Simulation summary

MS-PBEl predicts that ordered In0.4Ga0.6P0.8As0.2(010) surface in Cm (6.0 Å film) has an ionization potential (IP) of 5.25 eV.

DFT (PBEsol) gives the (100) surface of Al5P3Sb2 in Imm2 (6.1 Å film) an ionization potential (IP) of 5.20 eV.

HSEsol predicts that Cs2PoI6(111) surface in Fm-3m (6.8 Å film) has an ionization potential (IP) of 6.58 eV.

BEEF-vdW gives the (11-20) surface of HgSbAs in P3m1 (4.0 Å film) an ionization potential (IP) of 4.75 eV.

r²SCAN+D3(BJ) predicts that InKSe(110) surface in Cmcm (11.8 Å film) has an ionization potential (IP) of 4.00 eV.

vdW-DF3-opt1 gives CsIBr2(11-20) surface in R-3m (16.1 Å film) an ionization potential (IP) of 5.86 eV.

HSE06@PBE predicts that a two-dimensional (2D) nanosheet of BiSb3Se4Te2 in Cm (2 layers) (remark: doubtful) has an ionization potential (IP) of 5.62 eV.

hybrid DFT (HSE06) predicts that SnPbTe2(11-20) surface in R-3m (9.0 Å film) has an ionization potential (IP) of 4.81 eV.

hybrid DFT (HSE06) predicts that CdK2SbH(100) surface in P21/m (21.2 Å film) has an ionization potential (IP) of 2.20 eV.

DFT (PBEsol) gives NaGeSb(10-10) surface in P63mc (7.0 Å film) an ionization potential (IP) of 3.80 eV.

r²SCAN+rVV10 predicts that CdAuKS2(010) surface in P2/c (5.3 Å film) has an ionization potential (IP) of 4.95 eV.

hybrid DFT (HSE06) gives InLaPo2(010) surface in Amm2 (8.9 Å film) an ionization potential (IP) of 4.63 eV.

vdW-DF2 predicts that In3ScS6(010) surface in P21/m (5.7 Å film) has an ionization potential (IP) of 6.58 eV.

DFT (PBEsol) predicts that ZrSi2O6(001) surface in C2/c (10.2 Å film) has an ionization potential (IP) of 6.67 eV.

WC predicts that WZn2O4(001) surface in C2/c (4.3 Å film) (remark: doubtful: the cells may differ in a second way, such as a distortion that only some of them made, so their differences needn't come from the stated change) has an ionization potential (IP) of 4.97 eV.

DFT (PBEsol) predicts that RbCl2(100) surface in I4/mmm (9.0 Å film) has an ionization potential (IP) of 6.04 eV.